C20H10BF2N3S4 (P-1), H vacancy, site 2i at 0.34 0.01 0.49 | HSE06 hybrid DFT | ε(0/-) − Ev: 1.64 eV | Ec − ε(0/-): 0.75 eV
TaRhSr₄O₈ (No. 65), missing strontium atom (v_{Sr}), site 4j at 0 0.15 0.5 | HSE06 hybrid DFT (remark: further charges may be stable) | ε(-/2-) − Ev: 0.82 eV | Ec − ε(-/2-): 2.68 eV
Zn₂Rb₂AsP (No. 187), chromium dopant on a zinc site (Cr_{Zn}), site 1c at 1/3 2/3 0 | r2SCAN+rVV10 with HSE06 band edges (remark: further charges may be stable) | ε(0/-) − Ev: 1.01 eV | Ec − ε(0/-): 0.17 eV
Ta₃LaO₉ (No. 62), interstitial hydrogen (Hᵢ) | r2SCAN with HSE06 band edges | ε(+/-) − Ev: 3.58 eV | Ec − ε(+/-): 0.71 eV
ilmenite-type SnCaO₃, missing calcium atom (v_{Ca}) | HSE06 hybrid DFT | ε(2+/+) − Ev: 0.75 eV | Ec − ε(2+/+): 4.05 eV
fibrous red phosphorus (P), phosphorus self-interstitial (Pᵢ) | HSE06 hybrid DFT (remark: further charges may be stable) | ε(+/-) − Ev: 1.14 eV | Ec − ε(+/-): 1.20 eV
Ba(ClO3)2·H2O (C2/c), F on O's site, site 4e at 0 0.8 0.25 | DD-RSH-CAM (remark: further charges may be stable) | ε(+/0) − Ev: 4.92 eV | Ec − ε(+/0): 5.07 eV | ε(0/-) − Ev: 5.37 eV | Ec − ε(0/-): 4.62 eV
Zn₄CdTe₄S (No. 44), aluminum dopant on a zinc site (Al_{Zn}), site 4d at 0 0.41 0.05 | DD-RSH-CAM (remark: further charges may be stable) | ε(+/-) − Ev: 2.36 eV | Ec − ε(+/-): 0.07 eV
WAcTmO₆ (No. 149), magnesium dopant on an actinium site (Mg_{Ac}) | HSE06 hybrid DFT (remark: 4f levels left out) | ε(0/-) − Ev: 0.94 eV | Ec − ε(0/-): 3.74 eV
Cu2MgSiSe4 (Pmn21), interstitial H | r2SCAN with HSE06 band edges | ε(+/-) − Ev: 0.85 eV | Ec − ε(+/-): 1.25 eV
cubic ZnTe, fluorine dopant on a tellurium site (F_{Te}) | DD-RSH-CAM | ε(+/-) − Ev: 1.61 eV | Ec − ε(+/-): 1.19 eV
LiNbO3-type SnZnO₃ (No. 161), chlorine dopant on an oxygen site (Cl_{O}) | HSE06 hybrid DFT | ε(+/0) − Ev: 3.13 eV | Ec − ε(+/0): 0.01 eV